Simulation summary

According to r2SCAN+rVV10, KMgBr3 (Cmcm) has a net magnetic moment of 0.00 μB/atom.
At the HSE06 level, RhVO4 (P43) shows a net magnetic moment of 0.00 μB/atom.
According to HSE06, ZrNbO3N (P21/c) has a net magnetic moment of 0.00 μB/atom.
At the r2SCAN level, Mn3FePt6 (Cm) (remark: the magnetic order is undecided) shows a net magnetic moment of 0.00 μB/atom.
According to r2SCAN, LaInSn3Se5 (R3m) has a net magnetic moment of 0.00 μB/atom.
According to r2SCAN, Ca6Pd3RhO12 (P-1) (remark: the magnetic order is undecided) has a net magnetic moment of 0.05 μB/atom.
At the r2SCAN+rVV10 level, Ag2ScInTe4 (I-42m) shows a net magnetic moment of 0.00 μB/atom.
According to r2SCAN, ThRu4As10P2 (Pmmm) has a net magnetic moment of 0.00 μB/atom.
According to r2SCAN+U, MgMo2O4 (Fd-3m) has a net magnetic moment of 0.00 μB/atom.
According to r2SCAN, Sc3Si5 (P-62m) has a net magnetic moment of 0.00 μB/atom.
At the r2SCAN+U level, Cu3O4 (P4/mnc) shows a net magnetic moment of 0.00 μB/atom.
At the r2SCAN level, Mg2HgCd (Fm-3m) shows a net magnetic moment of 0.00 μB/atom.